Computed values

HSE predicts that As4BeCdGe2 (I-4) ([001] axis strained uniaxially by +1%) has a volume per atom of 23 A^3/atom.

HSE gives CoAuAg2 (R3m) a calculated band gap of 0.0 eV.